DFT results

Within r2SCAN meta-GGA, MnTh2N4 (space group I4/mmm, tetragonal) is found to have a heat of formation of -1.50 eV/atom. K4Pu3HfTe8 (space group R-3m) was studied in r2SCAN+rVV10, where its heat of formation equals -1.36 eV/atom. Within r2SCAN meta-GGA, Co2ZnSn (space group P4/mmm, tetragonal) is found to have a heat of formation of 0.13 eV/atom. BaSr7Ca5 (space group Imm2, orthorhombic) was studied in r2SCAN meta-GGA, where its heat of formation equals 0.04 eV/atom. Ti2Se3 (space group P2_1/m, monoclinic) was studied in r2SCAN meta-GGA, where its heat of formation equals -1.36 eV/atom. Within r2SCAN+rVV10, KLaGa2I6 (space group R3, rhombohedral) is found to have a heat of formation of -1.11 eV/atom. C13H16AuCl3N2 (space group P-1, triclinic) was studied in r2SCAN+rVV10, where its heat of formation equals -0.12 eV/atom. CaGaIrO6 (space group P-31c, trigonal) was studied in r2SCAN meta-GGA, where its heat of formation equals -1.59 eV/atom. Ca3Pd7Ga2 (space group R-3m) was studied in r2SCAN meta-GGA, where its heat of formation equals -0.76 eV/atom. BaSr5Ca6 (space group C2/m, monoclinic) was studied in r2SCAN meta-GGA, where its heat of formation equals 0.02 eV/atom. Cu2ZnSi (space group R-3m, rhombohedral) was studied in r2SCAN meta-GGA, where its heat of formation equals 0.04 eV/atom. Rb3KCu2F9 (space group P-3m1, trigonal) was studied in r2SCAN meta-GGA, where its heat of formation equals -2.48 eV/atom. C24H16Cu4N30 (space group P-1, triclinic) was studied in r2SCAN+rVV10, where its heat of formation equals 0.25 eV/atom. Within r2SCAN+rVV10, TlTaPS5 (space group C2/m, monoclinic) is found to have a heat of formation of -0.70 eV/atom. CsBaMg2F7 (space group P4/mmm, tetragonal) was studied in r2SCAN meta-GGA, where its heat of formation equals -3.76 eV/atom. Within r2SCAN meta-GGA, Ca3Ga4Si2 (space group C2/m, monoclinic) is found to have a heat of formation of -0.46 eV/atom. Within r2SCAN+rVV10, RbNa2InBr6 (space group R3, rhombohedral) is found to have a heat of formation of -1.49 eV/atom. NbVNiRh (space group Pmmm) was studied in r2SCAN meta-GGA, where its heat of formation equals -0.29 eV/atom. Within r2SCAN meta-GGA, Ag4F3 (space group Amm2, orthorhombic) is found to have a heat of formation of -0.96 eV/atom. Within r2SCAN meta-GGA, La3Ag3Au (space group Imm2, orthorhombic) is found to have a heat of formation of -0.41 eV/atom. Ca2Pt4Zn3 (space group Cmce, orthorhombic) was studied in r2SCAN meta-GGA, where its heat of formation equals -0.82 eV/atom. Within r2SCAN+U, Ce3O4Br (space group Cmcm, orthorhombic) is found to have a heat of formation of -3.61 eV/atom. Within r2SCAN+rVV10, FrAgThTe3 (space group Cmcm, orthorhombic) is found to have a heat of formation of -1.19 eV/atom. Within r2SCAN meta-GGA, CaPtAl9 (space group P6_3/mmc, hexagonal) is found to have a heat of formation of -0.35 eV/atom.